DFT results

At the SevenNet-l3i5 (machine-learned potential) level, NbTa8 (I4/mmm) shows a bulk elastic modulus of 195 GPa.